[vdW-DF] C3PbSi3Sn, phosphorus on the carbon site (site 1 of 3) in a sheet, x_P = 8.33% (remark: doubtful: the k-mesh, or the interpolation on it, may be too coarse): electron work function = 4.12 eV
[r²SCAN] PtNiAl3 (P3m1), (11-20) surface, 4.1 Å film: electron work function = 4.80 eV
[DFT-LDA] Se4SnZr, sheet: electron work function = 5.98 eV
[GGA-PBE] MnBr2, Li substituting for Mn in a sheet, 8.33% Li: electron work function = 6.09 eV
[GGA-PBE] Ag5In3 (11-20) (#164), 6.2-Å-thick slab: electron work function = 4.04 eV
[GGA-PBE] auricupride (AuCu3), (111) surface plane, 11.0-Å-thick slab: electron work function = 4.85 eV
[WC] GeSi5Ta3 (001) (#5), 19.8-Å-thick slab: electron work function = 4.19 eV
[GGA-PBE] Co2NiSi6 (100) (#139), 5.7-Å-thick slab: electron work function = 4.86 eV
[DFT-LDA] Ge2Si2TiW (100) (#5), 6.2-Å-thick slab: electron work function = 4.63 eV
[MS2] Nb (001), 9.8-Å-thick slab: electron work function = 3.69 eV [experimental value: work function = 4.02 eV (bcc, single crystal, (001) face)]
[GGA-PBEsol] C54 TiSi2 (Fddd), (001) surface, 4.3 Å film: electron work function = 3.77 eV [experimental value: TiSi2 (Fddd): work function = 4 eV (approximate mid-value of reported values)]
[DFT-LDA] HfSTe (#156), sheet, 4 monolayers (remark: doubtful): electron work function = 4.94 eV